First-principles data

When Al-on-Zn substitutional defect near the amorphous HfO2/amorphous InGaZn4O7 heterointerface (2.3 Å deep in a-InGaZn4O7, measured from interface 1) is calculated with TASK (remark: one site in one model; shallow levels aren't counted), the charge state stable throughout the band gap of amorphous InGaZn4O7 is 1 e.